{"compound": "bare Cu(111)", "system": "I atom (in H2ISi; bonded to Si, and to 3 Cu of the surface) of reacted SiH2I2 (split into H2ISi (on Cu) and I (on Cu)), coverage 1.14 per nm²", "method": "RPBE ΔSCF on r2SCAN+rVV10 geometries", "remark": "not checked against measurements; other products may be lower", "core-level I 3d5/2 binding-energy shift (relative to I bonded to Si in gaseous SiH2I2, after adding the adsorbate-free surface's work function) [eV]": -2.12}
{"compound": "gas-phase oxidative addition Ir(MeCp) + CH4 → IrH(MeCp)(CH3)", "method": "transition-state theory with Eckart tunneling on PW6B95-D3(BJ)//ωB97X-D3(BJ)", "remark": "the same calculation in ωB97M-V missed its lab check on rates; a lower saddle may exist; one step's saddle wasn't found in DFT; needs a change of spin, so may be far slower; overstated, as the saddle lies below the reactants; may be far slower at low pressure; strong spin-orbit coupling is left out", "log10 of the rate constant in cm³ molecule⁻¹ s⁻¹ (100 °C, singlet path, high-pressure limit)": -9.3, "log10 of the rate constant in cm³ molecule⁻¹ s⁻¹ (200 °C, singlet path, high-pressure limit)": -9.4, "log10 of the rate constant in cm³ molecule⁻¹ s⁻¹ (300 °C, singlet path, high-pressure limit)": -9.8, "log10 of the rate constant in cm³ molecule⁻¹ s⁻¹ (400 °C, singlet path, high-pressure limit)": -10.2}